DFT results

Compound & Space group & System & Theory & Remark & Result \\
\hline
reaction MoCp(CO)2* → Mo(CO)2* + (Cp)* on Mo(110) & - & - & harmonic transition-state theory on rev-vdW-DF2 & this method missed its lab check on barriers; a much lower path may exist; DFT didn't follow the whole path & log10 of the forward rate constant in s⁻¹ (200 °C) -4.0; log10 of the forward rate constant in s⁻¹ (300 °C) -1.1; log10 of the forward rate constant in s⁻¹ (400 °C) 1.0; log10 of the backward rate constant in s⁻¹ (300 °C, per site at unit coverages) 4.1 \\
Nb & Im-3m & jump of one solute Ti atom into a neighboring Nb vacancy, 2.86 Å jump with fractional vector 0.5, 0.5, 0.5 & LAK + a wind-force scattering model & the same calculation in r2SCAN missed its lab check; its sign is often wrong in transition metals & electron-wind coefficient K, the wind's effective charge times the resistivity (negative if pushed along the electron flow) (current along the jump) 71 μΩ cm \\
one Mn atom on free-standing graphene with a six-atom hole (one ring) whose 6 rim atoms are replaced by N & - & - & HSE06+rVV10 on r2SCAN+rVV10 geometries & the same calculation in r2SCAN+rVV10 missed its lab check & binding energy (at its deepest site, against the free atom, positive if bound) 4.10 eV; energy relative to an adatom on the pristine sheet (at its deepest site) -4.06 eV \\
ZB indium(III) arsenide & - & Sb atom occupying an As lattice site (Sb$_{\mathrm{As}}$), neutral, 1e20 defects/cm³ & PBEsol (partly with r2SCAN force constants) + T-matrix and Boltzmann transport & the same calculation in r2SCAN missed its lab check; the host's gap nearly or wholly closes in this functional & lattice thermal conductivity at 300 K (free paths limited by boundaries to 20 nm) 2.93 W/(m K); lattice thermal conductivity at 300 K (free paths limited by boundaries to 100 nm) 5.99 W/(m K); lattice thermal conductivity at 300 K (free paths limited by boundaries to 1000 nm) 11.4 W/(m K) \\
SiH2I2 adsorbed on Si-terminated tetragonal MoSi2(112) & - & - & r2SCAN+rVV10//rev-vdW-DF2 & the same calculation in rev-vdW-DF2 missed its lab check & adsorption energy (negative if bound) -0.65 eV; formation energy (against HI(g), SiH4(g) and H2(g)) -2.05 eV \\
amorphous In-Ga oxide (In:Ga = 1:5) & - & O atom (bonded to 3 Ga; 3.20 Å from the defect) at interstitial H (charge -1; as a hydroxyl; nearest metals Ga at 2.4 Å, Ga at 2.7 Å, In at 2.7 Å, Ga at 2.9 Å and Ga at 3.6 Å) & r²SCAN & not checked against measurements; a learned potential made the glass; metals trap two of the electrons, and in HSE06 such forms are almost never as stable as charge +1; includes a lasting rearrangement of the glass; without the cell's charged background, about 0.2 eV higher per unit of positive charge; with the core hole its sign may differ & initial-state O 1s binding-energy shift (relative to its element's mean in the defect-free film) 0.43 eV; initial-state O 1s binding-energy shift (relative to the same atom without the defect) 0.34 eV \\
free-standing rock-salt (Fm-3m) MgO(110) slab with 10 cation layers & - & 2×2 cell, with 5 HF taken up on each face per 50 Å² cell & r2SCAN+rVV10 & not checked against measurements & mean bond length in cation layer 1 (counted from the surface, mean of both faces) 2.015 Å; mean bond length in cation layer 2 (counted from the surface, mean of both faces) 2.055 Å; mean bond length in cation layer 3 (counted from the surface, mean of both faces) 2.095 Å; mean bond length in cation layer 4 (counted from the surface, mean of both faces) 2.093 Å; mean bond length in cation layer 5 (counted from the surface, mean of both faces) 2.094 Å \\
low-density amorphous structure of InGaZnO$_{4}$ at 5.53 grams per cubic centimetre & - & O atom (bonded to 1 In and 3 Zn; 3.85 Å from the defect) at interstitial H (charge +1; as a hydroxyl; nearest metals Ga at 2.4 Å, Ga at 2.5 Å, In at 2.7 Å, Ga at 2.8 Å and In at 3.5 Å) & HSE06 on r2SCAN geometries & such values missed their lab check; a learned potential made the glass & quadrupole coupling C_Q of ¹⁷O -2.55 MHz \\
SiO$_{2}$ in the amorphous state & - & reaction Si-O + NH3 → Si-NH2 + H-O of one molecule with one Si-O bond, at one 1.61 Å bond picked as typical, with the attacked Si bonded to 4 O, and the leaving O to 2 Si at an angle of 158° to the bond, with the molecule beside it, before it reacts & r2SCAN+rVV10 & a learned potential made the glass; other bonds change too & distance from the attacked Si to the leaving O 1.61 Å; distance from the attacked Si to the molecule's N 3.77 Å; distance from the molecule's N to the transferred H 1.02 Å; distance from the leaving O to the transferred H 2.84 Å \\
the gas-phase reaction SbH2(SiMe3) → SbH2 + SiMe3 & - & - & PBE0-D3(BJ) & - & bond dissociation enthalpy at 298 K 251.6 kJ/mol; reaction entropy at 298 K and 1 bar 156 J/(mol K) \\
F⁻-induced Ge–N scission under aqueous conditions in the Ge(OH)$_{3}$-NHGe(OH)$_{3}$ cluster model of an oxidized germanium nitride surface & - & 3 further explicit waters, etchant at 1 mol/L, associative path & LC-ωPBE-D3(BJ)/SMD//B3LYP-D4 & this method missed its lab check; in ωB97M-V/SMD it lies below a neighboring minimum, so is no barrier from that side & Gibbs energy of the third transition state relative to the separated reactants (H transfer, 25 °C) 34.4 kJ/mol \\
aqueous cleavage of the Si-H bond of SiH(SiH3)2-H (a cluster model of silicon) by OH⁻ with N(CH3)4⁺ & - & 3 further explicit waters, etchant at 1 mol/L, its parts already together, associative path & ωB97M-V/SMD//B3LYP-D4 & this method missed its lab check; rough, as its top isn't a saddle & Gibbs energy barrier at 25 °C (largest rise from the reactants or any minimum reached first) 63.2 kJ/mol; log10 of the Eyring rate per bond in s⁻¹ (25 °C, 1 mol/L of preassociated etchant) 1.7 \\
diamond cubic elemental silicon & - & Al-vacancy complex (Al$_{\mathrm{Si}}$–Vac$_{\mathrm{Si}}$), charge -2, spin 1/2, about C2h symmetry, nucleus: Al with 6 Si at 2.70 to 2.74 Å, part of the defect, 2.73 Å from the atom with the most spin & r2SCAN on HSE06 geometries & the isotropic part lacks core polarization & isotropic ²⁷Al hyperfine coupling a -55.7 MHz; axial ²⁷Al hyperfine coupling b (A∥ = a + 2b) 1.68 MHz \\
dissociative electron attachment to gas-phase NH$_{2}$OH producing NH$_{2}$⁻ and OH & - & parent molecule: hydroxylamine & PBE0-D3(BJ)//ωB97X-D3(BJ) & not checked against measurements & thermochemical threshold energy at 0 K 2.05 eV \\
the reaction CH2CO* → CH2C* + O* on Ru(0001) & - & - & harmonic transition-state theory on optB88-vdW//rev-vdW-DF2 & the same calculation in rev-vdW-DF2 missed its lab check on barriers & log10 of the forward rate constant in s⁻¹ (200 °C) 2.6; log10 of the forward rate constant in s⁻¹ (300 °C) 4.4; log10 of the forward rate constant in s⁻¹ (400 °C) 5.7; log10 of the backward rate constant in s⁻¹ (300 °C, per site at unit coverages) -5.0; log10 of the reaction probability per collision from the gas (300 °C) 0.0 \\
amorphous In-Ga-Zn oxide (In:Ga:Zn = 1:1:4) & - & Zn atom (neighbours O at 1.93, 1.97 and 2.00 Å; H at 1.65 Å; nearest metal Zn at 2.94 Å; 1.65 Å from the defect) at an O vacancy holding one H (charge -1; as H on metal; the missing O was bonded to 4 Zn; nearest metals Zn at 1.9 Å, Zn at 2.1 Å, Zn at 2.1 Å, Zn at 2.8 Å and Zn at 3.0 Å) & r²SCAN & not checked against measurements; a learned potential made the glass; it may ionize in a larger cell; metals trap two of the electrons, and in HSE06 such forms are almost never as stable as charge +1; without the cell's charged background, about 0.2 eV higher per unit of positive charge; with the core hole its sign may differ & initial-state Zn 1s binding-energy shift (relative to its element's mean in the defect-free film) 0.53 eV; initial-state Zn 1s binding-energy shift (relative to the same atom without the defect) 0.72 eV \\